[r2SCAN] amorphous-phase InGaZnO4, O atom (bonded to 1 In, 1 Ga and 1 Zn; 2.58 Å from the defect) at interstitial H (charge -1; as H on metal; nearest metals Zn at 1.6 Å, Ga at 1.8 Å, Ga at 2.7 Å, In at 3.1 Å and Ga at 3.3 Å) (remark: not checked against measurements; a learned potential made the glass; usually not the lowest form at this charge; without the cell's charged background, about 0.2 eV higher per unit of positive charge; with the core hole its sign may differ): initial-state contribution to the O 1s binding energy shift from the average over O atoms in the defect-free film = 0.03 eV, O 1s binding energy shift without final-state effects, relative to the same atom in the absence of the defect = -0.26 eV